SiH₂I₂ adsorbate on a clean GaN(101̄0) substrate, coverage 1.01 per nm², reacted: split into SiH2I (on Ga and N) and I (on Ga), 1 I-Si bond opened | RPBE-D3//r2SCAN+rVV10 (remark: not checked against measurements; other products may be lower) | reactive adsorption energy E_ads vs. gas-phase adsorbate (more negative = stronger binding) -3.27 eV
O2 adsorbed on β-Si3N4(0001) with 6.0 Si-H and 6.0 NH per nm², coverage 0.67 per nm², reacted: O2H (with H from the surface, on Si) | rev-vdW-DF2//r2SCAN+rVV10 (remark: not checked against measurements; other products may be lower) | reactive adsorption energy E_ads vs. gas-phase adsorbate (more negative = stronger binding) -2.44 eV
NbCl5 adsorbed on bare monoclinic HfO2(-111), coverage 0.76 per nm², reacted: split into NbCl4 (on Hf and O) and Cl (on Hf), 1 Nb-Cl bond opened | r2SCAN+rVV10 (remark: not checked against measurements; other products may be lower) | reactive adsorption energy E_ads vs. gas-phase adsorbate (more negative = stronger binding) -3.68 eV
B₂H₆ adsorption on clean P6_3mc ZnO(101̄0), coverage 0.75 per nm², reacted: 1 of its B on 1 O, 1 of its H on 1 Zn, 1 of its B on 1 Zn, rearranged, and in the adsorbate 1 B-H bond opened | HSE06-D3//r2SCAN+rVV10 (remark: not checked against measurements; other products may be lower) | reactive adsorption energy E_ads vs. gas-phase adsorbate (more negative = stronger binding) -1.82 eV
XeF₂ adsorbate on a clean GaAs(110) substrate, coverage 0.74 per nm², reacted: split into Xe (unbound), F (on Ga) and F (on As), 2 Xe-F bonds opened | ωB97M-V//r2SCAN+rVV10 (remark: the same calculation in r2SCAN+rVV10 missed its lab check) | reactive adsorption energy E_ads vs. gas-phase adsorbate (more negative = stronger binding) -5.40 eV
OH adsorbed on AlN(0001), with OH on three in four of the top Al atoms and H2O on the rest, coverage 1.00 per nm², reacted: OH2 (with H from the surface, unbound) | r2SCAN+rVV10 (remark: not checked against measurements; the slab has an unscreened polarization field; the surface is metastable, as it has a lower form) | reactive adsorption energy E_ads vs. gas-phase adsorbate (more negative = stronger binding) -0.89 eV